Formula	Symmetry	System	Theory	Remark	Result
WRh3	No. 12	neutral nitrogen interstitial (N_i), Rh-rich case, periodic cell with 32 atoms	HSE06	doubtful: it includes the strain energy of another functional's geometry	formation energy 1.34 eV
Ti2CrAg	No. 123	(110) surface, slab thickness = 4.3 Å	PBEsol	-	surface energy 1.98 J/m2
LuMn2Ge2	No. 139	(100) surface, slab thickness = 3.8 Å	PBEsol+SOC	-	density of states within about 0.2 eV of the Fermi level 0.688 states/eV per atom; largest spin moment on one atom 2.788 μB; largest orbital moment on one atom, in size 0.008 μB
barium carbodiimide (BaCN2)	No. 167	aluminum-for-carbon substitution (AlC), on 1 of 12 sublattice sites	mTASK	-	net spin moment of the cell 1.001 μB; largest spin moment on one atom 0.407 μB
ScIrCoGa	No. 216	(110) surface, slab thickness = 12.9 Å	BEEF-vdW	-	calculated band gap 0.00 eV
Sr2Ag5Ga3	No. 115	neutral vacancy on the strontium sublattice (VSr), 30-atom host supercell, chemical potentials taken from the elemental phases	LDA	doubtful: it includes the strain energy of another functional's geometry	formation energy 3.90 eV
Pb5S3Te2	R-3m	(010) surface, 4.3 Å film	SOGGA	-	electron affinity 3.22 eV
GdMnSi	No. 129	antimony-for-silicon substitution (SbSi), on 1 of 8 sublattice sites	PBEsol	-	lattice constant a 3.927 Å; lattice constant c 7.136 Å; mean distance from the doped site to its 4 nearest neighbours 2.611 Å; change in volume per atom 2.291 %